Computed values

Calculations on Y2SiGeO7 (space group P43) with SevenNet-0+D3(BJ) (machine-learned potential) yield a formation energy of -3.02 eV/atom.